Calculated properties

formula	space group	system	theory	remark	result
Sr2MoCrO6	P4/mmm, No. 123	-1% biaxial strain in the (001) plane	PET-OMat-S (machine-learned potential)	not the ground state	energy relative to the unstrained cell 2.477 meV/atom; mean in-plane stress, positive in tension -3.173 GPa
Ba2SrCaTi4O12	I4/mmm, No. 139	-1% biaxial strain in the (110) plane	PET-OMat-S (machine-learned potential)	-	energy relative to the unstrained cell 2.525 meV/atom; mean in-plane stress, positive in tension -3.259 GPa
CeZrNi4	F-43m	+1% uniaxial strain along [111]	SevenNet-0 (machine-learned potential)	-	energy relative to the unstrained cell 0.458 meV/atom; uniaxial stress, positive in tension 0.997 GPa
Bi2Sb2Se3Te3	Cm, No. 8	-1% uniaxial strain along [010]	PBE+D3(BJ)	-	energy relative to the unstrained cell 0.526 meV/atom; uniaxial stress, positive in tension -0.559 GPa
Ga3AlSbPAs2	Pm, No. 6	-1.5% biaxial strain in the (001) plane	PET-MAD-S 1.6+D3(BJ) (machine-learned potential)	-	energy relative to the unstrained cell 4.796 meV/atom; mean in-plane stress, positive in tension -2.239 GPa
Tl12NFBr8	P4/m, No. 83	+1.5% shear strain between [001] and [100]	SevenNet-l3i5 (machine-learned potential)	-	energy relative to the unstrained cell 0.135 meV/atom; shear stress 0.084 GPa
CoNiCu	I4mm, No. 107	+2% biaxial strain in the (100) plane	EAM (force field)	-	energy relative to the unstrained cell 8.032 meV/atom; mean in-plane stress, positive in tension 5.348 GPa
RbK5Cl6	C2/m	+1.5% biaxial strain in the (100) plane	PET-MAD-S 1.6 (machine-learned potential)	-	energy relative to the unstrained cell 1.207 meV/atom; mean in-plane stress, positive in tension 0.408 GPa
W2Mo2Se7Te	Cm, No. 8	-0.75% biaxial strain in the (100) plane	r²SCAN+rVV10	-	energy relative to the unstrained cell 1.688 meV/atom; mean in-plane stress, positive in tension -1.697 GPa
GaAlAsSb	P3m1, No. 156	+3.6% uniaxial strain along [1-100]	LDA	-	energy relative to the unstrained cell 8.865 meV/atom; uniaxial stress, positive in tension 3.178 GPa
bcc iron	-	+1.5% biaxial strain in the (111) plane	PET-OMat-S (machine-learned potential)	-	energy relative to the unstrained cell 4.583 meV/atom; mean in-plane stress, positive in tension 4.202 GPa
ordered Mg0.5Zn0.5O	R-3m, No. 166	+0.75% biaxial strain in the (0001) plane	rigid-ion Morse (force field)	-	energy relative to the unstrained cell 1.173 meV/atom; mean in-plane stress, positive in tension 2.675 GPa
B2 IrAl	Pm-3m, No. 221	-1% uniaxial strain along [111]	MACE-MPA-0 (machine-learned potential)	-	energy relative to the unstrained cell 1.528 meV/atom; uniaxial stress, positive in tension -3.652 GPa
InSbSeTe2	-	sheet, +0.5% biaxial strain in its plane	PET-OMat-S (machine-learned potential)	-	energy relative to the unstrained cell 0.368 meV/atom; mean in-plane stress, positive in tension 0.377 N/m
GeSi5N8	Pm	-1.5% uniaxial strain along [010]	PBE	-	energy relative to the unstrained cell 3.722 meV/atom; uniaxial stress, positive in tension -7.187 GPa
zinc-blende SiGe	F-43m	-2.25% biaxial strain in the (001) plane, other dimensions held	Tersoff (force field)	-	energy relative to the unstrained cell 14.18 meV/atom; mean in-plane stress, positive in tension -4.979 GPa
Sn3Ge2SiN8	Pm, No. 6	-1% biaxial strain in the (001) plane	PBEsol	-	energy relative to the unstrained cell 2.140 meV/atom; mean in-plane stress, positive in tension -2.262 GPa
LuSi2TaO8	I-4, No. 82	+2.4% biaxial strain in the (001) plane, other dimensions held	PBE	-	energy relative to the unstrained cell 19.47 meV/atom; mean in-plane stress, positive in tension 12.92 GPa
SiO2 (silica)	Ima2, No. 46	+1.5% biaxial strain in the (001) plane, other dimensions held	PBE+D3	-	energy relative to the unstrained cell 2.627 meV/atom; mean in-plane stress, positive in tension 1.882 GPa
spinel MgRh2O4	Fd-3m, No. 227	-3% uniaxial strain along [001], other dimensions held	PBEsol	-	energy relative to the unstrained cell 7.743 meV/atom; uniaxial stress, positive in tension -6.963 GPa
YSeH	P-6m2, No. 187	-2.4% uniaxial strain along [11-20]	PET-OMAD-S+D3(BJ) (machine-learned potential)	-	energy relative to the unstrained cell 5.116 meV/atom; uniaxial stress, positive in tension -4.517 GPa
SnSi2O6	C222, No. 21	+4.5% biaxial strain in the (001) plane, other dimensions held	PET-OMat-S (machine-learned potential)	-	energy relative to the unstrained cell 38.51 meV/atom; mean in-plane stress, positive in tension 7.954 GPa
sinoite (disilicon dinitride oxide)	-	+2% uniaxial strain along [001], other dimensions held	PBEsol	-	energy relative to the unstrained cell 4.417 meV/atom; uniaxial stress, positive in tension 6.166 GPa
Mn2NiO3	P-3m1, No. 164	-0.8% uniaxial strain along [0001]	rigid-ion Morse (force field)	-	energy relative to the unstrained cell 0.450 meV/atom; uniaxial stress, positive in tension -1.744 GPa